Simulation summary

Calculations on In on Si's site with added H near the interface of Si4O5N2 on Si(001) (3.4 Å into the Si from interface 1) with DFT (r2SCAN) (remark: one site in one model; shallow levels aren't counted) yield a q for all EF within the Si band gap of 0.00 e. With optB88-vdW on rev-vdW-DF2 geometries, we obtain for an ordered monolayer of the phosphonic acid C18H39O3P (R-PO(OH)2 → RPO3H* + ½ H2, R = octadecyl) on bare WC(0001), ending in W (3.9 molecules per nm², 2 per cell) (remark: this kind of calculation missed its lab check; such changes were mostly too negative; noisy by about 0.05 eV) a work function change upon coating of -2.80 eV. Calculations on AlN in the NaCl (B1) structure containing 8.33% zinc and 8.33% germanium on the metal sites (stress-free, one quasi-random Al40Zn4Ge4N48 cell) with HSE06 on r²SCAN+rVV10 geometries (remark: the same calculation in r2SCAN+rVV10 missed its lab check) yield a relative energy with respect to the wurtzite phase of 394.6 meV per formula unit. Calculations on the recoil ejection of CuCl from the surface of surface obtained by adding 9.1 Cl atoms per nm² to bare Cu(111) (kick along the outward normal to the group CuCl as a whole with ligands that it shared with its neighbours, which has 9 Cu-Cu, 2 Cu-Cl and 2 Cl-Cu bonds to the surface and whose Cu lies 1.60 Å below the highest atom, 0.66 nm² cell at 0 K) with DFT (r2SCAN) yield an average Cu–Cu bond distance to the substrate before the kick of 2.60 Å, an average Cu-Cl bond length to the surface before the kick of 2.50 Å, an average Cl-Cu bond length to the surface before the kick of 2.32 Å, an intragroup Cu-Cl bond length before the kick of 2.49 Å, a total Bader charge of the group before recoil of -0.12 e and a Bader partial charge on the recoil copper atom before it is kicked of 0.36 e. Calculations on Pd3 cluster on freestanding monolayer MoS2 with one in 16 top S atoms missing (lowest heaped or upright form) with r²SCAN+rVV10 yield a shortest intracluster Pd–Pd distance of 2.51 Å, a shortest adsorbate–S(surface) distance of 2.29 Å, a Bader charge transfer from the cluster to the support (positive when the cluster loses electrons) of 0.25 e, a Hirshfeld-partitioned net spin moment on the supported cluster of 1.6 μ_B and an adhesion energy relative to the free cluster frozen in its supported geometry (positive = bound) of 2.89 eV. Calculations on a complex of a hafnium atom occupying a zirconium lattice site and a tantalum atom occupying a zirconium lattice site (Hf(Zr)–Ta(Zr)) in monoclinic zirconia (space group P21/c) (charge 0, spin 1/2, about C1 symmetry, nucleus: O with 1 Ta at 2.04 Å and 2 Zr at 2.05 to 2.18 Å, 2.04 Å from the atom with the most spin) with PBEsol on HSE06 geometries yield a ¹⁷O Fermi contact term of 3.56 MHz, an A_dip(¹⁷O) (A∥ = A_iso + 2A_dip) of -1.76 MHz, a ¹⁷O quadrupole coupling constant of -1.22 MHz and an integrated spin magnetization in the atom's Voronoi volume of 0.025 electrons. Calculations on an O atom (bonded to 4 Zn; 2.78 Å from the defect) at an O vacancy with one H 3.9 Å away (charge -1; as H on metal; the missing O was bonded to 1 Ga and 3 Zn; the metals nearest to the vacant site are Zn at 1.5 Å, Zn at 1.6 Å, Zn at 1.8 Å, Zn at 2.0 Å and Zn at 3.3 Å) in amorphous gallium-zinc oxide (1:2 Ga:Zn) with DFT (r2SCAN) (remark: such values missed their lab check; a learned potential made the glass; metals trap two of the electrons, and in HSE06 such forms are almost never as stable as charge +1) yield a ¹⁷O quadrupole coupling C_Q (eQV_zz/h) of 3.12 MHz and an EFG asymmetry parameter η of 0.80. Calculations on the reaction Rh(MeCp)(chd)* → Rh(cyclo[CH2CHCHCHCHCH])(MeCp)* + H* on Rh(211) precovered with 7.9 O per nm² (1.78 nm² cell, chd: 1,3-cyclohexadiene) with rev-vdW-DF2 (remark: this method missed its lab check on clean surfaces' barriers; the surface itself rearranges; the layer rearranges into a higher form than its reference, and a lower one may exist) yield a transition-state energy relative to the gas-phase reactant of -0.23 eV. With r²SCAN+rVV10, we obtain for HfO2 with the monoclinic P21/c structure, Be acceptors on 3.12% of the cation sublattice, O-site vacancies (1.56%) providing charge compensation (clamped to the polar phase's (111) plane at -2% biaxial strain, in its own lowest orientation, one quasi-random Hf31BeO63 cell) (remark: not checked against measurements; the monoclinic phase is strongly distorted) a ΔE vs. polar Pca21 film of -8.7 meV per formula unit. With HISS, we obtain for Si on C's site near the interface of nitrided SiO2 on the polar faces of 4H-SiC (3.1 Å into the 4H-SiC from interface 2, the C face, (000-1), of 4H-SiC against nitrided SiO2, at a site bonded to 4 Si, Fermi level at the VBM of 4H-SiC, against Si and graphite) (remark: one site in one model; not converged with the cell's size; not checked against measurements) a defect formation energy in charge state +1 of 2.77 eV. With HSE06 ΔSCF on r²SCAN geometries, we obtain for a complex of a magnesium atom occupying a boron lattice site and an oxygen atom occupying a nitrogen lattice site (Mg(B)–O(N)) in c-boron nitride (charge 0, atom: Mg with 1 O at 1.81 Å and 3 N at 1.82 Å, part of the defect) (remark: such values missed their lab check, which had only other elements; the frozen core may make Mg's shifts 10 to 20% too large) a Mg 2p core-level shift with respect to Mg_B in the -1 charge state of 1.45 eV. Calculations on the N_Si–H complex near the Si(001)/HfO2 interface (1.8 Å into the Si from interface 1, the upper (001) face of Si against HfO2) with DFT (r2SCAN) (remark: one site in one model; includes a wider rearrangement of the stack; its depth differs with its charge; not checked against measurements) yield a passivation energy relative to H2 molecules (negative if exothermic) with the Fermi level at Si midgap of -1.03 eV.